Computed values

[hybrid DFT (HSE06)] oxygen-vacancy–hydrogen complex near the interface of an amorphous La₂O₃ film on amorphous SiO₂, distance from interface 1 into the amorphous La₂O₃: 1.8 Å (remark: one site in one model; a lower electronic state wasn't relaxed; not checked against measurements): binding energy of H relative to interstitial H at 5.5 Å into the amorphous La₂O₃, positive for bound, EF at the a-La₂O₃ CBM = 0.17 eV